r²SCAN gives TaW8Mo3 (C2/m) an E_f of -0.03 eV per atom.

r²SCAN predicts that Ba2YTaO6 (I4/m) has a Ba 5p electron count per atom (filled states) of 5.9, a centroid of the occupied Ba 5p PDOS (E_VBM = 0) of -10.62 eV, an Y 4d electron count per atom (filled states) of 1.3, a centroid of the occupied Y 4d PDOS (E_VBM = 0) of -2.32 eV, a Ta 5d electron count per atom (filled states) of 2.4 and a centroid of the occupied Ta 5d PDOS (E_VBM = 0) of -3.10 eV.